Computed values

HfCp2Cl2 adsorbed on amorphous SiO2 with 4.1 F per nm², coverage 0.69 per nm², intact; rev-vdW-DF2//r2SCAN+rVV10 (remark: not checked against measurements; one small patch, and a learned potential made the glass; the surface is metastable, as it has a lower form); adsorption energy (negative if bound): -0.65 eV
CO on the chlorinated monoclinic HfO₂ (-111) surface (Cl: 2.3 terminal, 6.9 bridging per nm²), coverage 0.76 per nm², intact; RPBE-D3//r2SCAN+rVV10 (remark: not checked against measurements); adsorption energy (negative if bound): -0.15 eV
CoCp2 adsorbed on fluorinated α-Al2O3(0001), with 15.3 bridging F per nm², coverage 0.73 per nm², intact; rev-vdW-DF2//r2SCAN+rVV10 (remark: not checked against measurements); adsorption energy (negative if bound): -0.34 eV
SiMe3F adsorbed on Si(100)-(2×1), with one H on each dimer atom, coverage 0.85 per nm², intact; ωB97M-V//r2SCAN+rVV10 (remark: not checked against measurements); adsorption energy (negative if bound): -0.42 eV
AlMe3 adsorbed on bare β-Si3N4(0001), coverage 0.67 per nm², intact; RPBE-D3//r2SCAN+rVV10 (remark: not checked against measurements; counts from the monomer, though the vapour can be largely dimers; the surface is metastable, as it has a lower form; at best metastable, as a reacted form is lower in r2SCAN+rVV10); adsorption energy (negative if bound): -2.38 eV
SiCl₂ on p(2×2)-O/Ru(0001), 0.25 ML O in hcp hollows, coverage 0.99 per nm², intact; rev-vdW-DF2 (remark: not checked against measurements; a bond of the surface opens); adsorption energy (negative if bound): -3.18 eV
thiophene adsorbed on bare Ge(100), with buckled dimers (p(2×2)), coverage 0.78 per nm², intact; ωB97M-V//r2SCAN+rVV10 (remark: the same calculation in r2SCAN+rVV10 missed its lab check); adsorption energy (negative if bound): -1.32 eV